Calculations on the calcium scandium niobium oxide Ca<sub>2</sub>ScNbO<sub>6</sub> (C2/m) with DFT (r2SCAN) yield a net spin moment of 0.00 μB per atom.

Calculations on intermetallic SrIn<sub>4</sub> (C2/m) with DFT (r2SCAN) yield a net spin moment of 0.00 μB per atom.

With r2SCAN+rVV10, we obtain for the cesium tin antimonide CsSnSb (P6<sub>3</sub>mc) a net spin moment of 0.00 μB per atom.

Calculations on the magnesium indium bromide MgInBr<sub>3</sub> (R3m) with r2SCAN+rVV10 yield a net spin moment of 0.00 μB per atom.

With r2SCAN+rVV10, we obtain for LiSrAlSb2 (I-4m2) a net spin moment of 0.00 μB per atom.

Calculations on the rhenium iridium boride ReIrB<sub>4</sub> (Pmm2) with r2SCAN+rVV10 yield a net spin moment of 0.00 μB per atom.

Calculations on TlPbBr<sub>2</sub>Cl (Cmcm) with r2SCAN+rVV10 yield a net spin moment of 0.00 μB per atom.

With DFT (r2SCAN), we obtain for intermetallic CaPd<sub>2</sub>Tl (Fm-3m) a net spin moment of 0.00 μB per atom.

Calculations on Sc2CrO6 (C2/c) with DFT (r2SCAN) yield a net spin moment of 0.00 μB per atom.

Calculations on RhBi2 (P21/c) with DFT (r2SCAN) yield a net spin moment of 0.00 μB per atom.

Calculations on the thallium actinium telluride TlAcTe<sub>2</sub> (P6<sub>3</sub>/mmc) with r2SCAN+rVV10 yield a net spin moment of 0.00 μB per atom.

Calculations on cubic perovskite RbPbCl<sub>3</sub> (Pm-3m) with r2SCAN+rVV10 yield a net spin moment of 0.00 μB per atom.